DFT results

the gas-phase dissociative ionization e⁻ + SnF3I → SnF2I + F⁺ + 2 e⁻ was studied in r2SCAN-D4//ωB97X-D3(BJ) (remark: not checked against measurements), where its thermodynamic threshold (T = 0 K) equals 21.98 eV.
monoclinic (P21/c) ZrO2 with Ti on 18.8% of the cation sites (stress-free, one quasi-random Zr26Ti6O64 cell) was studied in DFT-PBEsol, where its orientationally averaged static dielectric constant, clamped cell equals 23.3, its lowest principal low-frequency permittivity at constant strain, electronic plus ionic equals 18.2, its middle principal static relative permittivity at fixed strain equals 23.9 and its largest eigenvalue of the static dielectric tensor at fixed strain equals 27.7.
dissociative electron attachment to gas-phase NiCl2(AsH3) producing NiCl2⁻ and AsH3 was studied in CCSD(T)//ωB97X-D3(BJ) (remark: not checked against measurements), where its thermodynamic threshold (T = 0 K) equals -2.41 eV.
An O atom (neighbours Zn at 1.88 Å (which has 4 O), Zn at 1.98 Å (4 O), Zn at 2.05 Å (4 O), In at 2.28 Å (6 O)) in amorphous In-Zn oxide (In:Zn = 1:3) (defect-free, quenched sample 3, 1 eV broadening, energy scale calibrated to ZnO's measured peak) was studied in LAK with a full core hole on r2SCAN geometries (remark: such values missed their lab check; a learned potential made the glass), where its O K-edge onset energy (σ = 0.25 Mb) equals 531.60 eV, its normalized first moment of the O K-edge XAS spectrum over 528–548 eV equals 538.53 eV, its 1st peak energy in O K-XANES (of 3 peaks) equals 534.8 eV, its O K-edge photoabsorption peak location (no. 2 of 3) equals 537.9 eV and its O K-edge XANES peak position (peak 3 of 3) equals 544.3 eV.
An O atom (bonded to 2 In, 1 Ga and 1 Zn at 1.88 to 2.35 Å) in amorphous InGaZnO4 of low density (5.53 g/cm³) (defect-free, quenched sample 7) was studied in HSE06 on r2SCAN geometries (remark: such values missed their lab check; a learned potential made the glass), where its nuclear quadrupole coupling constant C_Q of ¹⁷O equals -2.65 MHz.
Within RPBE//rev-vdW-DF2, Hdmap adsorbed on Ni-terminated δ-Ni2Si(100) (axes b < a < c) (Hdmap: 1-dimethylamino-2-propanol) (remark: the same calculation in rev-vdW-DF2 missed its lab check) is found to have an adsorption energy (negative values indicate binding) of -0.41 eV and a formation energy referenced to gas-phase CH4, H2O, NH3 and H2 of 5.22 eV.
the gas-phase dissociation SiI(OMe)2 → SiI(OMe) + OCH3 was studied in r2SCAN-D4//ωB97X-D3(BJ) (remark: not checked against measurements), where its BDE at 0 K equals 2.99 eV.
Within scalar-relativistic MP2, the Tc–La pair (neutral atoms, isolated) (lowest electronic state found, head-on collision, by centre-of-mass energy) (remark: not checked against measurements; far from CCSD(T), as second order isn't enough) is found to have a minimum internuclear distance at a collision energy of 1 eV of 1.675 Å, a minimum internuclear distance at a collision energy of 3 eV of 1.645 Å, a minimum internuclear distance at a collision energy of 10 eV of 1.559 Å and a minimum internuclear distance at a collision energy of 30 eV of 1.410 Å.
gaseous SiFBr2I⁻ (doublet, anion of: dibromofluoroiodosilane) was studied in ωB97X-D3(BJ), where its Hirshfeld charge of the silicon atom equals 0.17 e, its Hirshfeld charge of the fluorine atom equals -0.23 e, its least positive Hirshfeld partial charge among the bromine atoms equals -0.32 e, its maximum Br partial atomic charge (Hirshfeld) equals -0.24 e, its Hirshfeld charge of the iodine atom equals -0.37 e and its Si Hirshfeld spin population equals 0.41.
Co-doped Cu(111) with 0.25 ML Co substituted in the surface layer was studied in RPBE (remark: the added element's arrangement is assumed), where its WF equals 4.6 eV.
Within r2SCAN+rVV10//rev-vdW-DF2, CH3OH on the (111) surface of rhodium precovered with 9.9 CO species per nm² (1.01 nm² cell) (remark: the same calculation in rev-vdW-DF2 missed its lab check on clean surfaces; the slab's lower magnetic state isn't used) is found to have an adsorption energy (negative values indicate binding) of -0.99 eV and a change in adsorption energy relative to the clean surface (positive = weaker binding) of -0.16 eV.
Within DFT-PBEsol, the band of the Ge-H stretch of GeH bonded to three Ge (one mode per cell) at the reacting site before the step Ge-H* + HfCl4 → Ge-HfCl3* + HCl on Ge(111), with one H on each top Ge atom (1.2 nm² cell) (remark: not checked against measurements) is found to have an infrared band strength per cell for out-of-plane polarisation of 21 km/mol.
MoON* dissociation to MoN* and O* on the Mo/N termination of β-Mo2N(001) was studied in harmonic transition-state theory on rev-vdW-DF2 (remark: this method missed its lab check on barriers), where its log10 of the rate constant of the forward reaction in s⁻¹ at 200 °C equals 0.2, its log10 of the rate constant of the forward reaction in s⁻¹ at 300 °C equals 2.5, its log10 of the rate constant of the forward reaction in s⁻¹ at 400 °C equals 4.0 and its 300 °C reverse rate constant per site at unit coverages, log10(k/s⁻¹) equals 9.3.
CN adsorbed on Si-terminated Mo3Si(110) was studied in optB88-vdW//rev-vdW-DF2 (remark: the same calculation in rev-vdW-DF2 missed its lab check), where its energy of formation from CH4(g), NH3(g) and H2(g) equals 2.47 eV.
Within rev-vdW-DF2, an isolated Au adatom on TiN(111) with O adsorbed at full coverage on the would-be N sites of the next layer (remark: the same calculation in r2SCAN+rVV10 missed its lab check on metal adatoms; the adatom is metastable, as it's lower once it enters or rearranges the surface; an idealized termination) is found to have an energy change on adsorbing an isolated atom on the surface (negative if bound) of -0.565 eV.
Within r2SCAN+rVV10, AlH3(NMe3) adsorbed on hydroxylated α-Al2O3(0001), with 15.3 bridging OH per nm² (coverage 0.73 per nm², intact) (remark: not checked against measurements) is found to have an E_ads (negative for stable adsorption) of -1.16 eV.
Within rev-vdW-DF2, Mo on W's site beside an adatom of H in free-standing monolayer 2H-WS2 is found to have a thermodynamically stable charge state with the Fermi level at mid-gap of 0.00 e.
SiHOH* on mixed Ru/Si-terminated RuSi(110) (CsCl structure) was studied in rev-vdW-DF2, where its net QTAIM charge on the adsorbate equals 0.44 e, its adsorption-induced work function change at a coverage of one adsorbate per 0.97 nm² equals -0.59 eV and its highest harmonic vibrational frequency of the adsorbate equals 3695 cm-1.
Substitutional Sn on the Al site in 2H-aluminium nitride was studied in G0W0@r2SCAN + r2SCAN relaxation energies (remark: the host's gap may be too narrow; not converged with the cell's size; not checked against measurements), where its transition level ε(-/+) measured from the VBM equals 4.84 eV.
1L α-In2Se3 (at -1% biaxial strain, relaxed from a polar start, fourfold metal below and sixfold above) was studied in HSE06 on r2SCAN+rVV10 geometries (remark: not checked against measurements; another form is lower than the polar one), where its VB maximum at 0.26 of the Γ-to-M segment (upper vacuum level set to zero) equals -6.894 eV and its E_CBM(Γ) − E_vac (top side) equals -5.304 eV.
the aqueous equilibrium [Ru(H2O)6]²⁺ ⇌ [Ru(OH)(H2O)5]⁺ + H⁺ was studied in PBE0-D3(BJ)/SMD//B3LYP-D4 with 12 explicit outer waters (remark: the same calculation in ωB97M-V/SMD missed its lab check; the method's mean absolute error on like measurements is 2.2 log units; a structure keeps a stray imaginary mode), where its acid dissociation constant (pKa) at 25 °C equals 6.8.
gaseous Ru(CO)3(OH2)⁻ (doublet, in loosely held pieces, anion of: aquatricarbonylruthenium) was studied in ωB97X-D3(BJ), where its Hirshfeld charge of the ruthenium atom equals 0.00 e and its Ru Hirshfeld spin population equals 0.58.
Nitrogen trapped by the iridium vacancy in IrAl in Pm-3m, No. 221 (N next to 4 Al and 1 Ir) was studied in r2SCAN+rVV10 on rescaled r2SCAN geometries (remark: not checked against measurements; the real crystal is probably full of vacancies, unlike this ideal one), where its Eb of interstitial N to the vacancy (no ZPE, Eb > 0 for attraction) equals 2.54 eV and its trapping energy of interstitial nitrogen at the vacancy (positive if trapping is favourable, including r2SCAN zero-point energy) equals 2.53 eV.
SiMe3(OMe) adsorbed on Si(100)-(2×1), with one Cl on each dimer atom (coverage 0.85 per nm², intact) was studied in r2SCAN+rVV10, where its smallest interatomic distance between non-bonded adsorbate O and surface Cl atoms equals 3.13 Å.
Al/GaN(10-10) (single adatom, bare surface) was studied in HSE06//r2SCAN+rVV10 (remark: the same calculation in r2SCAN+rVV10 missed its lab check on barriers), where its lowest-barrier direction's hop activation energy equals 0.321 eV.
the gas-phase dissociative electron attachment e⁻ + SiMe3(NEtMe) → SiMe2(NEtMe) + CH3⁻ was studied in PBE0-D3(BJ)//ωB97X-D3(BJ) (remark: not checked against measurements), where its thermodynamic threshold (T = 0 K) equals 3.77 eV.
Within optB88-vdW//rev-vdW-DF2, the reaction cyclo[C(C(CH3)2)CHCHC(CH3)CHCH]* + O* → cyclo[C(C(CH2)(CH3))CHCHC(CH3)CHCH]* + OH* on Ru(0001) (remark: the same calculation in rev-vdW-DF2 missed its lab check) is found to have an activation barrier from reactants adsorbed at infinite separation of 1.57 eV.
A Ga atom (bonded to 4 O; 3.75 Å from the defect) at interstitial H (charge -1; as H on metal; nearest metals Zn at 1.7 Å, In at 2.0 Å, Zn at 2.4 Å, Zn at 3.1 Å and Ga at 3.3 Å) in amorphous In-Ga-Zn oxide (In:Ga:Zn = 1:1:4) was studied in HSE06 on r2SCAN geometries (remark: such values missed their lab check; a learned potential made the glass; usually not the lowest form at this charge), where its ⁷¹Ga quadrupole coupling C_Q (eQV_zz/h) equals 22.4 MHz.
Within r2SCAN ΔSCF, an O atom (of a hydroxyl; neighbours Ga at 1.94 Å (which has 4 O), Zn at 2.05 Å (4 O), Zn at 2.21 Å (5 O); H at 0.998 Å; 1.0 Å from the defect) at interstitial H (charge +1; as a hydroxyl; nearest metals Ga at 2.4 Å, Zn at 2.5 Å, Zn at 2.6 Å, Zn at 2.8 Å and Ga at 2.9 Å) in In-Ga-Zn oxide (amorphous, 1:1:2 metal atomic ratio) (remark: a learned potential made the glass; without the cell's charged background, about 0.2 eV higher per unit of positive charge) is found to have a ΔEB(O 1s) with respect to the pristine-film O average of 1.79 eV.
The reaction Si-Si + NH3 → Si-NH2 + H-Si of one molecule with one Si-Si bond in amorphous Si40C44H60 (SiC:H, [H] = 42 at.%) (at one 2.21 Å bond picked as typical, with the attacked Si bonded to 1 H, 2 C and 1 Si, and the leaving Si to 3 C and 1 Si at angles of 88°, 100° and 115° to the bond, in the product) was studied in r2SCAN+rVV10 (remark: the glass is a bond-switching model; other bonds change too; the attacked bond doesn't fully break), where its atoms-in-molecules (AIM) charge on the Si undergoing attack equals 2.81 e, its net atomic charge of the leaving Si from Bader analysis equals 2.72 e, its Bader charge of the molecule-derived N equals -1.63 e and its q_Bader(transferred H) equals -0.74 e.
the elementary step cyclo[CCH2CH2CHCHCH2CH2CH]* + O* -> cyclo[CCH2CH2CCHCH2CH2CH]* + OH* on the Ir(211) surface was studied in rev-vdW-DF2 (remark: this method missed its lab check), where its activation barrier from reactants adsorbed at infinite separation equals 1.68 eV.
zinc blende Ga0.75Sc0.25N with B on 8.33% of the cation sites (stress-free, one quasi-random Ga32Sc12B4N48 cell) was studied in DFT-r2SCAN (remark: not checked against measurements), where its cell parameter a equals 4.540 Å.